DFT results

Compound, Space group, System, Method, Result
Y2TeSe (11-20), #194, slab thickness = 8.2 Å, PBEsol, ⟨d_NN⟩ 2.819 Å; slab thickness between the outermost nuclei 6.582 Å; shortest interatomic distance 2.718 Å
Sn4GeS5Se5, #8, "2D sheet, layer count 2", HSE06+D3, ⟨d_NN⟩ 2.559 Å; geometric thickness (center to center of the outermost atoms) 9.359 Å; avg. interlayer spacing 6.245 Å
In3Ga2As2Sb3 (11-20), #160, slab thickness = 8.8 Å, r2SCAN, ⟨d_NN⟩ 2.602 Å; slab thickness between the outermost nuclei 7.730 Å; shortest interatomic distance 2.417 Å
dibarium silicide (Ba2Si), #62, "(010) slab, slab thickness = 13.2 Å", r2SCAN, ⟨d_NN⟩ 3.258 Å; slab thickness between the outermost nuclei 11.90 Å; shortest interatomic distance 3.193 Å
KNaGe2As2, P3m1, "(11-20) surface, 5.7 Å film", HSE06, ⟨d_NN⟩ 2.640 Å; slab thickness between the outermost nuclei 5.123 Å; shortest interatomic distance 2.335 Å
potassium pentaselenide (K2Se5), #12, "(010) slab, slab thickness = 12.4 Å", HSE06, ⟨d_NN⟩ 2.631 Å; slab thickness between the outermost nuclei 12.22 Å; shortest interatomic distance 2.327 Å
MgSc5N6, C2/m, "(010) surface, 14.2 Å film", r2SCAN, ⟨d_NN⟩ 2.175 Å; slab thickness between the outermost nuclei 12.66 Å; shortest interatomic distance 2.082 Å
BaIn2Ga2, I4/mmm, "(100) surface, 7.1 Å film", r2SCAN, ⟨d_NN⟩ 2.909 Å; slab thickness between the outermost nuclei 5.268 Å; shortest interatomic distance 2.598 Å
Cu2HfSe2Te, C2/m, "(110) surface, 11.5 Å film", HSE06, ⟨d_NN⟩ 2.454 Å; slab thickness between the outermost nuclei 12.01 Å; shortest interatomic distance 2.362 Å
ScPdP, Pnma, "(001) surface, 11.2 Å film", r2SCAN, ⟨d_NN⟩ 2.508 Å; slab thickness between the outermost nuclei 9.937 Å; shortest interatomic distance 2.421 Å
ZrSbSe (100), #71, slab thickness = 5.6 Å, PBEsol, ⟨d_NN⟩ 2.687 Å; slab thickness between the outermost nuclei 4.434 Å; shortest interatomic distance 2.529 Å
Mg2Zn3S2Te3 (11-20), #160, slab thickness = 6.3 Å, HSE06, ⟨d_NN⟩ 2.450 Å; slab thickness between the outermost nuclei 4.978 Å; shortest interatomic distance 2.260 Å
PdGa3 (100), #63, slab thickness = 6.8 Å, r2SCAN, ⟨d_NN⟩ 2.488 Å; slab thickness between the outermost nuclei 5.107 Å; shortest interatomic distance 2.453 Å
Ta2SnSe4, Imm2, "(100) surface, 5.1 Å film", r2SCAN, ⟨d_NN⟩ 2.587 Å; slab thickness between the outermost nuclei 3.880 Å; shortest interatomic distance 2.509 Å
Sc3Ru2IrAl3, P-62m, "(10-10) surface, 11.7 Å film", r2SCAN, ⟨d_NN⟩ 2.566 Å; slab thickness between the outermost nuclei 10.37 Å; shortest interatomic distance 2.475 Å
TaPd2Cu (110), #123, slab thickness = 10.0 Å, r2SCAN, ⟨d_NN⟩ 2.636 Å; slab thickness between the outermost nuclei 8.056 Å; shortest interatomic distance 2.580 Å